We ran one-shot HSE06 on r2SCAN+rVV10 orbitals and geometries on a free-standing ZrO$_{2}$ slab (parent phase: monoclinic P21/c, orientation: (-111), cation layers: 6) (bare, doped with 1 Al for Zr and 1 interstitial H per 44 Å² cell, dopants in the middle layers) (remark: not checked against measurements) and found that its solution energy (corundum and H$_{2}$O consumed, monoclinic ZrO$_{2}$ formed) is 1.217 eV per Al. We ran r2SCAN on r2SCAN+rVV10 geometries on a free-standing HfO$_{2}$ slab (parent phase: monoclinic P21/c, orientation: (001), cation layers: 6) (2×1 cell, bare, doped with 2 Al for Hf and 1 O vacancy per 53 Å² cell, dopants in the outermost cation layer) (remark: not checked against measurements) and found that its Al incorporation energy with corundum as the source and monoclinic HfO$_{2}$ as the sink is 0.161 eV per Al and its dopant-induced shift in the vacuum-level step ΔE$_{vac}$ (dopant side minus far side) is 0.39 eV.